{"compound": "W2Mo2SSe7", "space_group": "P3m1", "system": "substitutional Fe impurity at the W site (site 2 of 2), 1 out of 6", "method": "r2SCAN+rVV10", "unit-cell edge length a [Å]": 3.294, "c-axis length [Å]": 26.01, "average distance from the dopant site to its 6 nearest neighbors [Å]": 2.514, "volume change per atom [%]": -0.086}
{"compound": "Sn2Si6C5Ge3", "space_group": "Pm", "method": "r²SCAN", "unit-cell edge length a [Å]": 6.181, "length of lattice vector b [Å]": 3.405, "c-axis length [Å]": 11.79}
{"compound": "Hf3Sn2S3Se7", "space_group": "P3m1", "method": "r2SCAN+D3(BJ)", "unit-cell edge length a [Å]": 3.742, "c-axis length [Å]": 30.72}
{"compound": "WAl5", "space_group": "P6322", "system": "substitutional Ru impurity at the Al site (site 1 of 3), 1 out of 40", "method": "r²SCAN", "unit-cell edge length a [Å]": 4.871, "c-axis length [Å]": 8.792, "average distance from the dopant site to its 12 nearest neighbors [Å]": 2.759, "volume change per atom [%]": -0.350}